DFT results

SiC (P6₃mc), sulfur on the carbon sublattice at the C core of a basal 90° Shockley partial, 4H polytype, Burgers vector 1/3⟨1-100⟩, line along ⟨11-20⟩, glide plane (0001), core structure: glide set, with the single-period reconstruction, one defect per 12.3 Å of line | DFT-r2SCAN | dNN(S), bulk, q = +2: 2.18 Å | q_Löwdin(S), bulk, defect charge +2: 0.00 e
InP (F4̄3m), S_P at the In core of the 30° Shockley partial dislocation, Burgers vector 1/6⟨112⟩, line along ⟨110⟩, glide plane (111), core structure: glide set, with its core atoms paired along the line, one defect per 16.7 Å of line | DFT-r2SCAN | dNN(S), bulk, q = +1: 2.65 Å | q_Löwdin(S), bulk, defect charge +1: -0.28 e
Mo (Im3̄m), S_i at the ⟨100⟩ edge dislocation, Burgers vector b = ⟨100⟩, ξ = ⟨011⟩, glide on (011), linear defect density of 1 per 8.9 Å | DFT-PBEsol | nearest-neighbor distance of S in the bulk: 2.14 Å | Löwdin atomic charge on S (bulk): 0.31 e